Simulation summary

CuZn$_{2}$TeO$_{6}$ [Ibca]; HSE06; integrated molar absorption coefficient of the strongest IR line at the HSE06 level: 576 km/mol per formula unit; volume-normalized sum of all IR mode intensities calculated with HSE06: 53.69 km/mol per Å³; HSE06 intensity of the strongest IR band as a share of the total IR intensity: 10 %; frequency of the highest optical mode at Γ calculated with the HSE06 hybrid functional, neglecting LO–TO splitting: 767 cm⁻¹